Calculations on nickel monoaluminide (P2₁3) with EAM (force field) (remark: without LO-TO splitting) yield a highest phonon wavenumber at q = 0 (without LO–TO splitting) of 311 cm^-1.
Calculations on tungsten dinitride (Fd-3m) with PET-OMAD-S (machine-learned potential) (remark: without LO-TO splitting) yield a highest phonon wavenumber at q = 0 (without LO–TO splitting) of 1205 cm^-1.
With PBEsol, we obtain for WRuCoPt (Pmmm) (cell parameters taken from WRuCoNi) (remark: without LO-TO splitting) a highest phonon wavenumber at q = 0 (without LO–TO splitting) of 276 cm^-1.
With PBEsol, we obtain for MgTlP (P4/nmm) (remark: without LO-TO splitting) a highest phonon wavenumber at q = 0 (without LO–TO splitting) of 296 cm^-1.